DFT results

Q: What does PBE give for the (11-20) surface of InGaAs2 (space group P3m1) (6.3 Å film)?
A: The calculated minimum direct band gap is 1.236 eV.
In the lab, Ga0.5In0.5As (alloy, F-43m) shows a band gap of 0.72 eV (polycrystal, 300 K, direct, n = 5e16 to 2.5e18 cm-3, photoconductivity).

Task: estimate the HSE06 result for a freestanding sheet of rhombohedral GeSb2Se4 (space group R3m) (1-layer).
Answer: calculated energy gap 0.30 eV

Task: estimate the LDA result for trigonal Se (space group P3121).
Answer: calculated largest spacing between adjacent energy levels near the Fermi level 0.350 eV and calculated E_LUMO − E_HOMO 0.350 eV
As measured, it has a band gap of 1.8 eV (0 K).

Task: estimate the PET-OMat-S (machine-learned potential) result for Na2MgMn3O8 (space group R-3m).
Answer: compression modulus 111 GPa

Q: What does PET-OMat-S (machine-learned potential) give for a neutral indium vacancy (VIn) (site 3 of 3) in rhombohedral In7Te10 (space group R32) (34-atom host supercell, In-rich regime)?
A: The formation energy is 1.83 eV.

Task: estimate the r²SCAN result for a neutral Al vacancy in GaAl (space group C2/m) (36-atom cell).
Answer: electronic DOS in a window of about ±0.4 eV centered on the Fermi energy 0.369 states/eV per atom

Task: estimate the PBEsol result for CdAl4 (space group R-3m).
Answer: electronic DOS in a window of about ±0.2 eV centered on the Fermi energy 0.429 states/eV per atom

Q: What does r²SCAN give for antimony on the sulfur site (SbS) (site 1 of 3) in trigonal ordered ZrS1.5Te0.5 (space group P3m1) (at a (0001) biaxial strain of +3% (ordered structure's axes), site fraction 1/12) (remark: doubtful: the average over energy may be far from the value at the Fermi level itself, and can even change the other way)?
A: The electronic DOS in a window of about ±0.4 eV centered on the Fermi energy is 0.296 states/eV per atom.

Q: What does PBEsol give for the trigonal InGaNAs(11-20) surface (space group P3m1) (d_slab = 3.8 Å)?
A: The electron affinity χ is 3.59 eV.

Q: What does MACE-MPA-0+D3(BJ) (machine-learned potential) give for a neutral oxygen interstitial defect (O_i) in trigonal Mg2CdZn3Te6 (space group P3m1) (36-atom simulation cell, with respect to the elemental phases)?
A: The formation energy is -2.38 eV.

Task: estimate the PET-OMat-S (machine-learned potential) result for the tetragonal Na2CdSnS4(001) surface (space group I-42m) (d_slab = 6.6 Å).
Answer: specific surface energy 0.51 J m-2

Q: What does PBEsol give for the (001) surface of α-Bi2Pd (space group C2/m) (11.2 Å film) (remark: doubtful: it includes the strain energy of another functional's geometry)?
A: The specific surface energy is 0.50 J m-2.

Q: What does LAK give for a neutral nitrogen vacancy (VN) (next to 4 Sn) in cubic ordered Ge0.5Sn2.5N4 (space group F-43m) (calculated in a cell of 28 atoms) (remark: doubtful: the moment doesn't fit the electron count, so bands are partly filled on this k-mesh)?
A: The net spin magnetisation per cell is 0.607 Bohr magnetons and the largest local magnetic moment (spin contribution) is 0.123 Bohr magnetons.

Task: estimate the PBEsol result for the tetragonal ordered MgS0.6Te0.4(100) surface (space group I-4m2) (d_slab = 6.4 Å).
Answer: specific surface energy 0.56 J m-2

Task: estimate the r²SCAN result for aluminum on the silicon site (AlSi) (site 2 of 2) in hexagonal Pd2Si (space group P-62m) (dopant: Al, 16.7%).
Answer: electronic DOS in a window of about ±0.4 eV centered on the Fermi energy 0.283 states/eV per atom

Q: What does MACE-MPA-0 (machine-learned potential) give for neutral interstitial selenium (Se_i) in 1T-TiSe2 (27-atom host supercell, Ti-rich regime) (remark: doubtful: it includes the strain energy of another functional's geometry)?
A: The formation energy is 4.42 eV.